Calculated properties

tetragonal Zr$_{2}$HfN$_{3}$ [I4/mmm] ((100) biaxial strain, ε = +1%) was studied in PBEsol, where its mean atomic volume equals 11.8 Å^3/atom.